DFT results

When a neutral gallium antisite on the palladium site (GaPd) (4-fold site) in tetragonal Ca2PtPd3Ga4 (space group P-4m2, #115) (30-atom cell) is calculated with HISS, the density of states within about 0.4 eV of the Fermi energy is 0.382 states/eV per atom.

We ran PBEsol on cubic LiBa4Ru3O12 (space group Im-3m, #229) (remark: not the ground state) and found that its density of states within about 0.4 eV of the Fermi energy is 0.600 states/eV per atom, its spin polarization around the Fermi energy is 27.45 % and its maximum spin magnetic moment on a single atom is 0.499 μ_B.

We ran SOGGA on a silicon-on-aluminum substitution (SiAl) in hexagonal YPd2Al (space group P63/mmc, #194) (1 in 8) and found that its density of states within about 0.4 eV of the Fermi energy is 0.531 states/eV per atom.

We ran r2SCAN+rVV10 on tetragonal CaMgIn (space group I4/mmm, #139) and found that its density of states within about 0.4 eV of the Fermi energy is 0.613 states/eV per atom.